Compound & Space group & Method & Remark & Top optical phonon [cm⁻¹] \\
\hline
In₂Al₃AsBi₄ & R3m, rhombohedral & PET-MAD-S 1.6 (machine-learned potential) & without LO-TO splitting & 346 \\
Nb4LiAlC2 & P-6m2 & PET-OMat-S (machine-learned potential) & without LO-TO splitting & 637 \\
PtCo₄Ti & F4̄3m, cubic & PBEsol & without LO-TO splitting & 380 \\
Hg₂Ba₂AsSbF₂ & P4mm, tetragonal & PBEsol & without LO-TO splitting & 225 \\
BiIn₂LaTe₄ & P2/m, monoclinic & PET-OMat-S (machine-learned potential) & without LO-TO splitting & 127 \\
NiCuCo₄W₂ & P4/nmm, tetragonal & MACE-MPA-0 (machine-learned potential) & without LO-TO splitting & 249 \\
Ni₄VS₄ & I4̄2m, tetragonal & PBEsol & without LO-TO splitting & 472 \\
PbCoRh₂ & I4/mmm, tetragonal & PET-OMat-S (machine-learned potential) & without LO-TO splitting & 185 \\
GaCoV₂ & Immm, orthorhombic & vdW-DF2 & without LO-TO splitting & 272 \\
Co₂BeSi & P4/mmm, tetragonal & r2SCAN & without LO-TO splitting & 526 \\
ScHI2 & R3m & rVV10 & without LO-TO splitting & 871 \\
SrRh2SiGe & I4mm & PET-MAD-S 1.6 (machine-learned potential) & without LO-TO splitting & 357 \\
Cu₂AgBa & R3̄m, rhombohedral & HISS & without LO-TO splitting & 171 \\
Ge4SiC & P3m1 & GFN1-xTB (tight binding) & without LO-TO splitting & 480 \\
NiPdLa₂Sb₂ & P6̄m2, hexagonal & HSE06 & without LO-TO splitting & 206 \\
FeZr₂Si₃ & P6₃/mmc, hexagonal & r2SCAN & without LO-TO splitting & 427 \\